First-principles data

* W₂SSe₃ (C2/m, No. 12), freestanding sheet, number of layers: 1: optB88-vdW (remark: doubtful) ionisation energy 5.59 eV
* CoAg₃ (Pm3̄m, No. 221): DFT-LDA (remark: doubtful: it includes the strain energy of another functional's geometry) mixing enthalpy (reference states: Ag and Co, both in space group Fm3̄m) 386.9 meV/atom
* MnCoP(0 1 0) surface (Pnma, No. 62), slab thickness = 5.1 Å: DFT-LDA work function 4.55 eV
* Li₄SiGeO₆ (Cm, No. 8): rigid-ion Morse (force field) mean atomic volume 10.5 A^3/atom
* LiHS (Pmc2₁, No. 26), Sb-on-S substitution (site 1 of 2), site fraction 1/8: r²SCAN (remark: doubtful) lattice parameter a 6.066 Å
* HfWTi₂O₈ (Cmm2, No. 35), Bi-on-Ti substitution (site 2 of 2), site fraction 1/4: RPBE (remark: doubtful: it includes the strain energy of another functional's geometry) energy of substitution 5.00 eV
* ZnSiN₂(112̄0) surface (R3m, No. 160), slab thickness = 6.2 Å: GGA-PBE electron affinity (EA) 4.24 eV
* WSiC₂ (P3m1, No. 156): r²SCAN D(E) averaged from about 0.4 eV below to about 0.4 eV above EF 0.336 states/eV per atom
* Sn₂GeSeTe₂ (P3m1, No. 156): PET-OMAD-S (machine-learned potential) lowest optical-branch frequency at the BZ center (negative for an imaginary mode) 43.56 cm-1
* beta-ZnP₂(0 0 1) surface, slab thickness = 11.2 Å: DFT-LDA (remark: doubtful: it includes the strain energy of another functional's geometry) E_surf 0.88 J m-2
* AlN: RPBE calculated VBM–CBM gap 4.22 eV [expt.: band gap 6.28 eV (hexagonal, 0 K)]
* Hf2Si3C5 (P3m1), Zr substituting for Hf (site 1 of 2), 1 in 8: GGA-PBEsol energy of substitution 0.27 eV